First-principles data

[DFT (r2SCAN)] Sc3Pd4Al (space group No. 139): ΔHf = -0.9 eV/atom
[r²SCAN+rVV10] Cs2PbUS4 (space group No. 10): ΔHf = -1.5 eV/atom
[DFT (r2SCAN)] VNi5Al4 (space group P4/mmm): ΔHf = -0.6 eV/atom
[r²SCAN+rVV10] K3ZnCl5 (space group No. 140): ΔHf = -2.0 eV/atom
[DFT (r2SCAN)] Fe2Ni9Sn (space group No. 123): ΔHf = -0.1 eV/atom
[r²SCAN+rVV10] K2SeBr4 (space group I4/mmm): ΔHf = -1.2 eV/atom
[DFT (r2SCAN)] Ca3Ir3Si8 (space group F-43m): ΔHf = -0.6 eV/atom
[r²SCAN+rVV10] Ca2SnAs2 (space group No. 127): ΔHf = -0.9 eV/atom
[r²SCAN+rVV10] K2LiZnBr5 (space group No. 36): ΔHf = -1.6 eV/atom
[DFT (r2SCAN)] Ge11Si18As3 (space group No. 1): ΔHf = 0.1 eV/atom
[r²SCAN+rVV10] C8H19NO8 (space group No. 2): ΔHf = -0.6 eV/atom
[DFT (r2SCAN)] Hf5IrZn4 (space group P4/mmm): ΔHf = -0.4 eV/atom
[r²SCAN+U] Ce2PuO4Te (space group No. 123): ΔHf = -3.4 eV/atom
[DFT (r2SCAN)] Y3Ag4Al2 (space group No. 12): ΔHf = -0.4 eV/atom
[DFT (r2SCAN)] Au4InSn2Sb (space group No. 139): ΔHf = -0.1 eV/atom
[r²SCAN+U+rVV10] CsNaMnCl6 (space group P312): ΔHf = -1.5 eV/atom
[DFT (r2SCAN)] Rh3SbTe (space group Pmc21): ΔHf = -0.3 eV/atom
[DFT (r2SCAN)] Sr3Ag2Ge4 (space group No. 12): ΔHf = -0.5 eV/atom
[DFT (r2SCAN)] Y2Co5Ge4 (space group Fmmm): ΔHf = -0.4 eV/atom
[DFT (r2SCAN)] Sc2W3Ge4 (space group P21/c): ΔHf = -0.3 eV/atom
[DFT (r2SCAN)] HfZrGa2 (space group No. 109): ΔHf = -0.7 eV/atom
[r²SCAN+rVV10] H2SI2 (space group No. 14): ΔHf = -0.1 eV/atom
[r²SCAN+rVV10] peretaite (CaSb4O4(SO4)2(OH)2·2H2O): ΔHf = -1.6 eV/atom
[DFT (r2SCAN)] Ta2Nb5Fe (space group No. 55): ΔHf = 0.0 eV/atom